- NbBSi2 (R3m): GGA-PBE average volume per atom 13.9 Å³/atom
- LiZnB2 (lithium zinc boride) (P-6m2, no. 187), at 6 GPa: SevenNet-l3i5 (machine-learned potential) average volume per atom 9.6 Å³/atom
- InBSb2 (P3m1, no. 156): GGA-PBE average volume per atom 26.5 Å³/atom
- W2MoGe3Si3 (Cm, no. 8), uniaxial strain ε = +0.75% along [001]: GGA-PBE average volume per atom 14.7 Å³/atom
- TiSiO4 (P2, no. 3): GGA-PBEsol average volume per atom 15.9 Å³/atom
- Al3P2As (P3m1, no. 156): LDA average volume per atom 20.8 Å³/atom
- In2AlAs2Sb (Imm2, no. 44): r2SCAN+rVV10 average volume per atom 28.4 Å³/atom
- B2AsSb (P3m1, no. 156), -1.6% equibiaxial strain in (0001): PW91 average volume per atom 16.0 Å³/atom